| compound | space group | system | method | remark | result |
|---|---|---|---|---|---|
| α-cristobalite SiO2(101) with 4.9 single silanols per nm² | - | band of the O-H stretch of weakly hydrogen-bonded OH bonded to Hf and Si (one mode per cell) at the reacting site after the step O-HfBr3* + NH3 → O-HfBr2(NH2)* + HBr (earlier: HfBr4 binds at O-H and loses Br as HBr), 1.6 nm² cell | PBEsol | such values missed their lab check in r2SCAN+rVV10; another conformer than in r2SCAN+rVV10; the product may have lower forms | harmonic frequency ω 3494 cm-1 |
| Si(100)-2×1 surface saturated with H–Si–Si–OH dimers, all oriented the same way within a row | - | Ta atom (bonded to 5 F, and to O of the surface) of intact adsorbed TaF5, coverage 0.85 × 10¹⁴ cm⁻² | r2SCAN ΔSCF on r2SCAN+rVV10 geometries | not checked against measurements; the surface is metastable, as it has a lower form; less sure, as electrons probably drifted into a level that the hole pulls down; less sure for a transition metal in a compound | Ta 4f7/2 binding energy shift relative to Ta bonded to 5 F in gas-phase TaF$_{5}$ -3.76 eV; final-state component ΔE$_{final}$ of the Ta 4f7/2 shift from Ta bonded to 5 F in TaF$_{5}$ gas -2.71 eV |
| MgZn$_{7}$Se$_{8}$ | F$\bar{4}$3m | C substitutional on Se (CSe), site 16e of an ordered alloy, neighbours 3×Zn and 1×Mg, ⟨d⟩ = 2.47 Å | DD-RSH-CAM | - | full width at half maximum of the emission band at room temperature for electron capture at charge 0 0.44 eV |
| Cu_Si + H near the SiO$_{2}$/Si(001) interface | - | 3.6 Å deep in Si, measured from interface 1 | HISS | one site in one model; shallow levels aren't counted | equilibrium charge state at E$_{F}$ = E$_{VBM}$ of Si 0.00 e; stable charge state at the Si CBM -2 e |
| the reaction Pt(CH3)3(Cp)* → Pt(CH2)(CH3)2(Cp)* + H* on Si-terminated PtSi(011) (axes b < a < c) precovered with 3.8 N(CH3)2 per nm² | - | 1.58 nm² cell | harmonic transition-state theory on r2SCAN+rVV10//rev-vdW-DF2 | the same calculation in rev-vdW-DF2 missed its lab check on clean surfaces' barriers; may be too fast, as any rise to the separated fragments isn't counted | log10 k$_{fwd}$ (s⁻¹) at 200 °C -1.9; log10 k$_{fwd}$ (s⁻¹) at 300 °C 0.5; log10 k$_{fwd}$ (s⁻¹) at 400 °C 2.3; log10 of the reactive sticking coefficient at 300 °C, neglecting site blocking by the layer -12.8 |
| Cl transfer to the surface (AlCl3* → AlCl2* + Cl*) on the Al-terminated Al3Ta(110) slab with a preadsorbed Br layer of 7.2 atoms nm⁻² | - | 1.4 nm² cell | rev-vdW-DF2 | the layer has a lower arrangement that the search missed; the surface itself rearranges; may include a further rebuilding of the surface | r(Al···Cl) of the scissile bond in the transition structure 2.48 angstrom; abs(ν$_{imag}$) at the TS, rigid slab 35 cm-1; transition-state net Bader charge of the adsorbate -0.08 e; zero-point energy correction to the forward activation energy -0.01 eV |
| Sn on the W site at the (112)[1$\bar{1}$0] symmetric tilt grain boundary in C11b WSi$_{2}$ | - | one impurity atom per 0.82 nm² | RPBE | not checked against measurements | change in Griffith work of interfacial separation per solute atom (Rice-Wang, negative if embrittling), solute at the energetically preferred site on either fracture surface -3.11 eV |
| 4H-SiC | P63mc | As on Si's site next to Cl on C's site, in its lowest form at each charge | HSE06 | not checked against measurements | charge-state transition level (+/0) referenced to the VBM 2.47 eV; pressure coefficient of the (+1/0) transition level relative to the valence band maximum 6 meV/GPa; d[E$_{C}$ − ε(+1/0)]/dP -3 meV/GPa |
| zinc-blende gallium(III) arsenide | - | Ga–H complex (Ga$_{As}$–H$_{i}$), overall spin moment 0 μB when the defect charge is +1, 1 μB when it is 0 | DD-r2SCAN | the spin is unsure | charge-state transition level (+/0) referenced to the VBM 0.13 eV; donor ionization energy (+/0) 1.22 eV |
| amorphous indium gallium zinc oxide with an atomic ratio of In:Ga:Zn = 5:1:6 | - | Zn atom (neighbours O at 1.94, 1.99 and 2.14 Å; H at 1.58 Å; nearest metal Zn at 2.77 Å; 1.58 Å from the defect) at an O vacancy with one H 3.7 Å away (charge -1; as H on metal; the missing O was bonded to 2 In and 2 Zn; the metals nearest to the vacant site are Zn at 1.8 Å, In at 2.0 Å, Zn at 2.3 Å, In at 2.7 Å and In at 3.4 Å) | LAK ΔSCF on r2SCAN geometries | not checked against measurements; a learned potential made the glass; it may ionize in a larger cell; metals trap two of the electrons, and in HSE06 such forms are almost never as stable as charge +1; without the cell's charged background, about 0.2 eV higher per unit of positive charge | Zn 2p core-level binding energy shift relative to the Zn average in the defect-free film 0.06 eV |
| BP (F-43m) with Ge on 6.25% of the P sites (2.7×10²¹ cm⁻³) | - | periodic array of neutral dopants, at the undoped r2SCAN lattice, no spin-orbit coupling | r2SCAN | not checked against measurements; the Fermi level is uncertain | Fermi level position below the valence band maximum 0.487 eV; distance of the Fermi level below the bottom of the conduction band 1.739 eV |
| the reaction HfCp2(NH)Cl* + H* → HfCp2(NH)* + HCl* on Hf/N-terminated HfN(100) | - | - | harmonic transition-state theory on rev-vdW-DF2 | this method missed its lab check on barriers; the barrier may be far too high, as the path may not begin at the reactant's lowest pose; the path's real top is probably higher; probably too high; only an estimate, as no saddle converged; a reactant or product has no intact minimum | log10 of the forward rate constant in s⁻¹ at 200 °C, per site at unit coverages -22.7; log10 of the forward rate constant in s⁻¹ at 300 °C, per site at unit coverages -16.0; log10 of the forward rate constant in s⁻¹ at 400 °C, per site at unit coverages -11.2 |